Calculated properties

Mn on Ga's site next to a vacancy of N in wurtzite GaN (space group P63mc) (charge +2, spin 3/2, about Cs symmetry, nucleus: Ga with 3 N at 1.89 Å, 3.45 Å from the atom with the most spin) was studied in r2SCAN on HSE06 geometries (remark: may be spin-contaminated; the isotropic part lacks core polarization; in a test radical the isotropic part was over 25% off the all-electron value), where its isotropic hf interaction constant a of ⁶⁹Ga equals -4.52 MHz and its axial hyperfine coupling constant b of ⁶⁹Ga (with A∥ = a + 2b) equals -7.13 MHz.